compound  system  functional  remark  E_a relative to separately adsorbed reactants [eV]
the reaction CH3OH* + I* → CH3O* + HI* on Mo(111)  -  r2SCAN+rVV10//rev-vdW-DF2  the same calculation in rev-vdW-DF2 missed its lab check  1.48
surface reaction of acac ligands with adsorbed CH3OH to adsorbed Hacac and CH3O on Rh(100)  Hacac: acetylacetone (enol), acac: acetylacetonate  RPBE//rev-vdW-DF2  close to its periodic image, so may depend on the cell's size; a lower minimum lies just before the saddle  0.51
reaction Ru(cymene)(chd)* + O* → Ru(cyclo[C(CH(CH3)2)CHCHC(CH2)CHCH])(chd)* + OH* on Ru(0001) precovered with 7.5 O per nm²  1.59 nm² cell, chd: 1,3-cyclohexadiene, cymene: p-cymene  rev-vdW-DF2  this method missed its lab check on clean surfaces' barriers; includes a transfer of charge that depends on the cell, and is probably overstated  1.49
the reaction cyclo[CCHCHCHCH]* + O* → cyclo[CCCHCHCH]* + OH* on Ir(100)  -  r2SCAN+rVV10//rev-vdW-DF2  the same calculation in rev-vdW-DF2 missed its lab check  1.05